With r²SCAN+U, we obtain for RuZrCoO<sub>6</sub> (space group P2<sub>1</sub>/c) a site magnetic moment (max.) of 1.35 μ_B, a spontaneous magnetization of 0.00 T and a lowest energy among non-FM spin configurations, referenced to FM of -98 meV per magnetic atom.

With r²SCAN+U, we obtain for MoFe<sub>3</sub>O<sub>6</sub> (space group Pna2<sub>1</sub>) a site magnetic moment (max.) of 3.83 μ_B, a spontaneous magnetization of 0.00 T and a lowest energy among non-FM spin configurations, referenced to FM of -255 meV per magnetic atom.

Calculations on Fe(OH)<sub>3</sub>·H<sub>2</sub>O (space group R3) with r²SCAN+U+rVV10 (remark: the magnetic order is undecided) yield a site magnetic moment (max.) of 3.97 μ_B, a spontaneous magnetization of 0.25 T and a lowest energy among non-FM spin configurations, referenced to FM of -71.3 meV per magnetic atom.

Calculations on BiCoGeO5 (space group Pbam) with r²SCAN+U+rVV10 (remark: the magnetic order is undecided) yield a site magnetic moment (max.) of 2.64 μ_B, a spontaneous magnetization of 0.35 T, a magnitude of the spin polarisation P at the Fermi energy of 54 % and a lowest energy among non-FM spin configurations, referenced to FM of 0.0 meV per magnetic atom.

With r2SCAN, we obtain for V<sub>2</sub>Nb<sub>2</sub>Eu (space group I4/mmm) a site magnetic moment (max.) of 6.84 μ_B, a spontaneous magnetization of 0.00 T, a magnitude of the spin polarisation P at the Fermi energy of 0.00 % and a lowest energy among non-FM spin configurations, referenced to FM of -33 meV per magnetic atom.

With r²SCAN+rVV10, we obtain for ReBr<sub>2</sub>Cl<sub>2</sub> (space group Cmmm) a site magnetic moment (max.) of 0.89 μ_B and a spontaneous magnetization of 0.00 T.

Calculations on VRhS<sub>3</sub> (space group P3m1) with r²SCAN+rVV10 yield a site magnetic moment (max.) of 1.09 μ_B, a spontaneous magnetization of 0.00 T, a magnitude of the spin polarisation P at the Fermi energy of 0.00 % and a lowest energy among non-FM spin configurations, referenced to FM of -72 meV per magnetic atom.

Calculations on In<sub>3</sub>GdO<sub>6</sub> (space group Pcca) with r2SCAN yield a site magnetic moment (max.) of 6.84 μ_B, a spontaneous magnetization of 0.00 T and a lowest energy among non-FM spin configurations, referenced to FM of -2 meV per magnetic atom.

With r²SCAN+rVV10, we obtain for Mo<sub>4</sub>MnCoNiB<sub>7</sub>N<sub>7</sub>SeS<sub>7</sub>Br<sub>3</sub>Cl<sub>3</sub> (space group P-3) a site magnetic moment (max.) of 4.45 μ_B, a spontaneous magnetization of 0.00 T and a lowest energy among non-FM spin configurations, referenced to FM of -4 meV per magnetic atom.

Calculations on Ga<sub>3</sub>Fe<sub>2</sub>Mn<sub>4</sub> (space group P-3m1) with r2SCAN yield a site magnetic moment (max.) of 3.48 μ_B, a spontaneous magnetization of 1.80 T, a magnitude of the spin polarisation P at the Fermi energy of 35 % and a lowest energy among non-FM spin configurations, referenced to FM of 20 meV per magnetic atom.

With r2SCAN, we obtain for Sr4Fe6PoO12Te (space group I4mm) a site magnetic moment (max.) of 3.47 μ_B, a spontaneous magnetization of 0.00 T and a lowest energy among non-FM spin configurations, referenced to FM of -484 meV per magnetic atom.

Calculations on FeSi<sub>3</sub> (space group Cmmm) with r2SCAN (remark: the magnetic order is undecided) yield a site magnetic moment (max.) of 0.48 μ_B, a spontaneous magnetization of 0.00 T, a magnitude of the spin polarisation P at the Fermi energy of 0.00 % and a lowest energy among non-FM spin configurations, referenced to FM of -3 meV per magnetic atom.